Computed values

At the GW (G0W0@PBE) level, calcium metastannate (CaSnO3) (Amm2) shows a calculated band-gap energy of 3.48 eV. When CaSnO3 (orthorhombic perovskite) is measured, the band gap is 4.4 eV. According to MACE-MPA-0 (machine-learned potential), ordered Sn0.25Si0.25Ge0.5 (R3m) (+1.6% (0001) biaxial strain) has a strain energy of 4.540 meV atom⁻¹ and an average of the two in-plane principal stresses (tension taken as positive) of 1.743 GPa.